Calculated properties

When an O atom (bonded to 3 Zn; to 4 Zn without the defect; 3.97 Å from the defect) at interstitial H (charge +1; as a hydroxyl; nearest metals Zn at 2.4 Å, Zn at 2.4 Å, Zn at 2.5 Å, Ga at 2.6 Å and Zn at 2.6 Å) in amorphous In-Ga-Zn oxide (In:Ga:Zn = 1:3:6) is calculated with DFT (r2SCAN) (remark: not checked against measurements; a learned potential made the glass; without the cell's charged background, about 0.2 eV higher per unit of positive charge; with the core hole its sign may differ), the initial-state O 1s binding-energy shift (relative to its element's mean in the defect-free film) is -0.54 eV and the initial-state O 1s binding-energy shift (relative to the same atom without the defect) is -0.66 eV. We ran rev-vdW-DF2 on the band of the As-H stretch of AsH2 bonded to Si (the higher in wavenumber of 2 such; one mode per cell) at the reacting site after the step AsH3(g) → AsH2* + H* (at the two atoms of one dimer (bare Si and bare Sn)) on clean Si(001)-(2×1) surface (2.4 nm² surface cell) (remark: the product may have lower forms) and found that its mean length of the stretching bonds is 1.540 Å. When iPrOH adsorbed on bare GaN(10-10) (coverage 1.01 per nm², reacted: split into C3H7O (on Ga) and H (on N), 1 O-H bond opened) is calculated with RPBE-D3//r2SCAN+rVV10 (remark: not checked against measurements; other products may be lower), the reactive adsorption energy from the gas (negative if exothermic) is -2.21 eV. We ran HSE06 on r2SCAN geometries on an Ti atom inserted into amorphous Al₃O₃N (E_F = E_g/2 above the VBM) (remark: not checked against measurements; a learned potential made the glass) and found that its most stable charge state is 3 e. We ran r2SCAN ΔSCF on r2SCAN+rVV10 geometries on a C atom (bonded to H, 2 C and Pt; one of 3 alike) of intact adsorbed Pt(MeCp)Me3 on F-terminated amorphous Al₂O₃ (7.2 F nm⁻²) (surface concentration Γ = 0.90 nm⁻²) (remark: its lab check passed, but had no case like this; one small patch, and a learned potential made the glass; the surface is metastable, as it has a lower form) and found that its core-level C 1s binding energy (from the vacuum level of the adsorbate-free surface, calibrated to one measured line) is 290.82 eV. We ran ωB97M-V//ωB97X-D3(BJ) on the gas-phase ligand exchange GeH4 + AlI3 → GeH3I + AlHI2 (remark: not checked against measurements) and found that its reaction enthalpy at 298 K is 62.3 kJ/mol, its Gibbs energy of reaction at 100 °C and 1 bar is 52.2 kJ/mol, its Gibbs energy of reaction at 200 °C and 1 bar is 48.9 kJ/mol, its Gibbs energy of reaction at 300 °C and 1 bar is 45.4 kJ/mol and its Gibbs energy of reaction at 400 °C and 1 bar is 41.8 kJ/mol. We ran r2SCAN+rVV10 on the reaction O(surface) + Cl2(g) → 2 Cl(surface) + 1/2 O2(g) on pristine rutile GeO₂(110) after substitution of 2 Cl for each of 1.9 O/nm² (1.07 nm² supercell) (remark: not checked against measurements; sensitive to the slab's thickness) and found that its mean reaction energy (from zero up to this coverage) is -0.69 eV. When the reaction O-H* + O-AlMe(OiPr)* → (O)2Al(OiPr)* + CH4 (later ligand exchange; following O-H* + AlMe2(OiPr) → O-AlMe(OiPr)* + CH4; the grafted Al is bonded to two O and one OH of the surface) on hydroxylated m-HfO₂(001) surface with 7.6 nm⁻² of bridging OH (cell area 1.06 nm²) is calculated with HSE06-D3(BJ)//r2SCAN+rVV10 (remark: r2SCAN+rVV10 missed its lab check on barriers), the activation barrier is 1.00 eV and the reverse barrier (from the adsorbed products) is 1.16 eV. When a Co atom (bonded to 5 C, and to Si of the surface; one of 2 alike) of intact adsorbed dicobalt hexacarbonyl tert-butylacetylene on pristine C54 TiSi₂(001) (surface concentration Γ = 0.64 nm⁻²) is calculated with PBEsol ΔSCF on r2SCAN+rVV10 geometries (remark: not checked against measurements; the thin slab distorts; the surface is metastable, as it has a lower form; partly dissociated, with a bond stretched by over 18%; less sure for a transition metal in a compound), the core-level Co 2p3/2 binding-energy shift (relative to Co bonded to 5 C and Co in gaseous CCTBA, after adding the adsorbate-free surface's work function) is -3.74 eV. We ran rev-vdW-DF2 on the band of the O-H stretch of hydrogen-bonded OH bonded to Si (the higher in wavenumber of 2 such; one mode per cell) at the reacting site before the step Zr-O-H* + HfCl4 → Zr-O-HfCl3* + HCl (earlier: ZrCl4 binds at O-H and loses Cl as HCl, then H2O replaces the grafted group's Cl with OH, releasing HCl (three times)) on hydroxylated α-cristobalite SiO₂(101) (single silanols, 4.9 OH/nm²) (1.6 nm² surface cell) (remark: such values missed their lab check in r2SCAN+rVV10) and found that its harmonic wavenumber is 3232 cm-1. We ran DFT (r2SCAN) on a Ga atom (bonded to 4 O; to 5 O without the defect; 2.46 Å from the defect) at an O vacancy holding one H (charge -1; as H on metal; the missing O was bonded to 2 Ga and 2 Zn; nearest metals Ga at 1.6 Å, Zn at 1.7 Å, Zn at 2.0 Å, Ga at 2.5 Å and Zn at 3.4 Å) in melt-quenched amorphous InGaZnO₄ (quench rate 3 K/ps) (remark: such values missed their lab check; a learned potential made the glass; it may ionize in a larger cell; metals trap two of the electrons, and in HSE06 such forms are almost never as stable as charge +1) and found that its quadrupole coupling C_Q of ⁷¹Ga is 17.8 MHz and its field-gradient asymmetry η is 0.79. We ran harmonic transition-state theory on r2SCAN+rVV10//rev-vdW-DF2 on the bond-breaking step NH₃* → NH₂* + hydrogen adatom on ruthenium (0001) with a preadsorbed CO density of 9.8 nm⁻² (supercell area of 1.02 nm²) (remark: the same calculation in rev-vdW-DF2 missed its lab check on clean surfaces' barriers) and found that its log10 of the forward rate constant in s⁻¹ (200 °C) is -3.5, its log10 of the forward rate constant in s⁻¹ (300 °C) is -0.6, its log10 of the forward rate constant in s⁻¹ (400 °C) is 1.5 and its log10 of the backward rate constant in s⁻¹ (300 °C, per site at unit coverages) is 2.2. When the product complex of the gas-phase ligand exchange NiH(tmeda)Cl + AlH3 → NiH2(tmeda) + AlH2Cl (triplet; tmeda: tetramethylethylenediamine) is calculated with r2SCAN-D4//ωB97X-D3(BJ) (ωB97X-V for some structures) (remark: not checked against measurements; a ground state's spin is unsure), the enthalpy at 298 K relative to the separated reactants is -180.1 kJ/mol. When an O atom (bonded to 4 In; 3.28 Å from the defect) at interstitial H (charge +1; as a hydroxyl; nearest metals In at 2.4 Å, In at 2.4 Å, In at 2.5 Å, In at 2.7 Å and In at 3.5 Å) in amorphous-phase In₂O₃ is calculated with DFT (r2SCAN) (remark: such values missed their lab check; a learned potential made the glass; the structure isn't a minimum in HSE06), the quadrupole coupling C_Q of ¹⁷O is 2.03 MHz and the field-gradient asymmetry η is 0.77. We ran DFT (r2SCAN) on Si on Ga's site next to Si on Ga's site in zinc-blende GaP (F-43m) (charge +1, C2v symmetry, local vibrational mode: the 6th highest of 6, mostly of atoms other than the defect's Si and Si, in a phonon gap) (remark: its lab check passed, but had no case like this; a nearby empty level may soften the modes too much) and found that its isotope shift of the harmonic wavenumber (³⁰Si in place of ²⁸Si at both of the defect's Si) is -0.6 cm-1. When a Si atom (bonded to 2 H and 2 Cl) of intact adsorbed SiH2Cl2 on AlN(0001), with three F for every four top Al atoms (coverage 1.00 per nm²) is calculated with PBEsol ΔSCF on r2SCAN+rVV10 geometries (remark: not checked against measurements; the slab has an unscreened polarization field; at best metastable, as a reacted form is lower; a bond of the surface opens), the core-level Si 2p3/2 binding-energy shift (relative to Si bonded to 2 H and 2 Cl in gaseous SiH2Cl2) is 0.04 eV. We ran rev-vdW-DF2 on AlH(CH3) adsorbed on Al/Co-terminated CoAl(110) precovered with 3.3 CH2CHCH2 per nm² (0.91 nm² cell) (remark: this method missed its lab check on clean surfaces) and found that its formation energy (against Al(s) and CH4(g)) is -1.49 eV and its change in adsorption energy from the clean surface (positive if weaker) is 0.06 eV. We ran DLPNO-CCSD(T)/CBS//B3LYP-D4 plus ωB97M-V/SMD solvation on Si-O bond breaking in SiH(CH₃)₂-OSiH₃ by water attack in aqueous solution, as a cluster model of a silylated oxide or low-k film (3 additional explicit water molecules, pure water, direct pathway without an adduct) (remark: this method missed its lab check) and found that its Gibbs energy of the reactant complex relative to the separated reactants (25 °C) is 26.4 kJ/mol, its Gibbs energy of the transition state relative to the separated reactants (Si-O forms, Si-O breaks and 4 H transfers, 25 °C) is 135.6 kJ/mol and its Gibbs energy of the product complex relative to the separated reactants (25 °C) is 33.9 kJ/mol. We ran r2SCAN+rVV10 on the band of the Hf-N stretch of NH2 bonded to Hf (the lower in wavenumber of 2 such; one mode per cell) at the reacting site after the step N-HfCl2(NH2)* + NH3 → N-HfCl(NH2)2* + HCl (earlier: HfCl4 binds at N-H and loses Cl as HCl, then NH3 replaces the grafted group's Cl with NH2, releasing HCl) on β-Si3N4(0001) with 6.0 NH2 and 6.0 NH per nm² (1.5 nm² cell) (remark: not checked against measurements; the product may have lower forms; less sure, as it couples to atoms that were held) and found that its infrared intensity (per cell, field normal to the surface) is 0.3 km/mol. When Hf on Si's site near the interface of HfO2 on Si(001) (0.4 Å into the amorphous HfO2 from interface 2, the lower (001) face of Si against HfO2, at a site bonded to 2 O + 2 Si) is calculated with hybrid DFT (HSE06) (remark: one site in one model; this method missed its lab check), the isotropic Si-29 hyperfine coupling of the atom with the most spin (charge state +1) is -286.4 MHz. We ran hybrid DFT (HSE06) on the point defect Ti_La in hexagonal lanthanum(III) oxide (total magnetic moment 0 μB for q = -1 and 1 μB for q = -2) (remark: the spin is unsure; a lower electronic state was found; such values missed their lab check) and found that its relaxation energy (charge -1, from the geometry of charge -2) is 1.04 eV, its Huang Rhys factor (charge -1, from the geometry of charge -2) is 29, its effective phonon energy (charge -1, along the -1/-2 configuration coordinate) is 30 meV, its relaxation energy (charge -2, from the geometry of charge -1) is 0.97 eV, its Huang Rhys factor (charge -2, from the geometry of charge -1) is 32 and its effective phonon energy (charge -2, along the -1/-2 configuration coordinate) is 24 meV. We ran DD-RSH-CAM on vanadium replacing Al in AlGaSb₂ (P4̄m2, No. 115) (alloy with ordered site occupancies) (remark: this method missed its lab check on levels) and found that its zero phonon line (electron capture at charge 0) is 0.65 eV, its relaxation energy (electron capture at charge 0) is 0.16 eV, its mean phonon energy (electron capture at charge 0) is 19 meV, its lower bound on the Huang Rhys factor (electron capture at charge 0) is 8.6, its classical barrier to nonradiative capture (electron capture at charge 0) is 0.37 eV and its emission peak if radiative (electron capture at charge 0) is 0.49 eV. We ran PBEsol on r2SCAN geometries on vacancy-assisted Pd migration in tungsten semicarbide (P3̄1m, No. 162) (W sublattice, paired with V_W, rich limits at the elemental references or the onset of spontaneous vacancy formation, other compounds not considered) (remark: the same calculation in r2SCAN missed its lab check; diffusion in real samples may be far faster) and found that its activation energy of diffusion with equilibrium vacancies (W-rich) is 4.63 eV and its activation energy of diffusion with equilibrium vacancies (C-rich) is 4.52 eV. When an ordered monolayer of the alkyne C12H5F17 (R-C≡CH → RCC* + ½ H2, R = 1H,1H,2H,2H-perfluorodecyl) on clean rhodium (111) surface (2.68 molecules per square nanometre, with 1 in the computational cell) is calculated with r2SCAN+rVV10 on rev-vdW-DF2 geometries (remark: not checked against measurements), the reaction energy per molecule (from the uncoated surface and the gas, negative if favourable) is -3.14 eV and the work function of the uncoated surface is 5.24 eV. We ran ωB97M-V//r2SCAN+rVV10 on the reaction Hf* + 4 F* + 2 pyridine(g) → Hf vacancy + HfF4(py)2(g) (py = pyridine) at a top Hf atom (originally bonded to 6 F; already out on the surface, 6.3 Å from its lattice site) on fluorinated monoclinic HfO2(-111), with 18.3 F per nm² (in a rebuilt form of the surface, 1.31 nm² cell) (remark: not checked against measurements; the surface has many rebuilt forms, and lower ones may exist; the surface is metastable, as it has a lower form) and found that its overall reaction energy per atom removed is 0.30 eV. We ran RPBE on rescaled r2SCAN geometries on a free-standing 0.88 nm thick (110) film of Al₃Os₂ (I4/mmm, No. 139) (4-monolayer film, J ∥ [11̄0], 300 K) (remark: not checked against measurements) and found that its ballistic conductance per width (Fermi level shifted by -0.2 eV) is 7.06 G₀/nm, its ballistic conductance per width (Fermi level shifted by -0.1 eV) is 8.44 G₀/nm, its ballistic conductance per width (Fermi level shifted by +0.1 eV) is 5.67 G₀/nm and its ballistic conductance per width (Fermi level shifted by +0.2 eV) is 4.81 G₀/nm. When Al on Ge's site next to S on Ge's site in diamond-cubic Ge (Fd-3m) (in its lowest form at each charge) is calculated with DD-r2SCAN, the transition level above valence band (0/-1) is 0.60 eV, the pressure coefficient of the transition level's height above the valence band (0/-1) is -7 meV/GPa and the pressure coefficient of the transition level's depth below the conduction band (0/-1) is 56 meV/GPa. When the reaction AlCpI2* → AlI2* + (Cp)* on Al-terminated NiAl(100) is calculated with optB88-vdW//rev-vdW-DF2 (remark: the same calculation in rev-vdW-DF2 missed its lab check), the energy of the transition state relative to the gas-phase reactant is -3.50 eV. We ran DFT (r2SCAN) on the Si_Hf-V_Hf associate in zircon-type hafnium orthosilicate (ground-state configuration in each charge state) (remark: not checked against measurements) and found that its relaxation volume (charge 0) is 4.1 Å³. We ran PW6B95-D3(BJ)//ωB97X-D3(BJ) on the product complex of the gas-phase protolysis Ti(N(CH3)2)2Cl2 + N2H4 → Ti(N(CH3)2)(NH2NH)Cl2 + HN(CH3)2 (spin multiplicity 1) (remark: not checked against measurements) and found that its enthalpy at 298 K relative to the separated reactants is -78.0 kJ/mol. We ran PBEsol ΔSCF on r2SCAN+rVV10 geometries on an N atom (bonded to 2 C and Ti; N-C 1.45 to 1.46 Å, N-Ti 1.91 Å) of intact adsorbed Ti(NMe2)4 on bare Cu(111) surface (surface concentration Γ = 0.67 nm⁻²) (remark: its lab check passed, but had no case like this) and found that its core-level N 1s binding energy (from the Fermi level, calibrated to one measured line) is 398.30 eV. When the metal with the most spin at an O vacancy holding one H (charge 0; with one electron trapped on metals) in amorphous In-Ga-O with In:Ga = 3:1 is calculated with DFT (r2SCAN) (remark: not checked against measurements; a learned potential made the glass; this method's Ga and In couplings were 30 to 70% too small in two measured radicals; the isotropic part lacks core polarization; such forms are almost never the stable ones; most sites may ionize in a larger cell), the isotropic ¹¹⁵In hyperfine coupling (mean over 4 sites where that is In) is 4149 MHz, the isotropic ¹¹⁵In hyperfine coupling (lowest of 4 sites where that is In) is 2528 MHz, the isotropic ¹¹⁵In hyperfine coupling (highest of 4 sites where that is In) is 6367 MHz and the scatter (1σ) of the isotropic ¹¹⁵In hyperfine coupling (over 4 sites where that is In) is 1606 MHz.